Computed values

r²SCAN+rVV10 gives the (012) surface of Sb8Se9S3 (P-1) (ending in SeS over 4 Sb) a surface energy per unit area of 0.3 J m⁻².
r2SCAN predicts that orthorhombic Mg₆Ir (001) (Cmcm) (top layer a half-occupied layer of Mg, then Mg) has a surface energy per unit area of 1.0 J m⁻².